amorphous Hf44Ba27Si20Al9 oxide
functional: r²SCAN+rVV10
remark: a learned potential made the glass
optical relative permittivity ε_opt: 3.38
static dielectric constant ε_0: 13.6